ordered Ba$_{0.5}$Sr$_{0.5}$ZnSn$_{0.5}$Si$_{0.5}$ (space group P3m1); HSE06; calculated band gap 0.00 eV
Ti$_2$Ir$_5$Ge (space group Pbam); r²SCAN; colour CIELAB (L*) 81; colour CIELAB (a*) 0.00; colour CIELAB (b*) -3; colour CIELAB (C*) 3